HSE run on CrIrTe (Amm2) finished: calculated band gap = 0.0 eV
HSE run on monoclinic Sc2YLaS4 (P2/m) finished: calculated band gap = 0.0 eV